First-principles data

We ran r2SCAN+rVV10//rev-vdW-DF2 on Al(iPr-amd)(CH3)2 adsorbed on Al/Cu-terminated θ-CuAl2(101) (iPr-amd: N,N'-diisopropylacetamidinate) (remark: the same calculation in rev-vdW-DF2 missed its lab check on binding energies) and found that its harmonic free energy of adsorption at 10 Pa (200 °C) is 0.46 eV, its harmonic free energy of adsorption at 10 Pa (300 °C) is 0.79 eV and its harmonic free energy of adsorption at 10 Pa (400 °C) is 1.11 eV.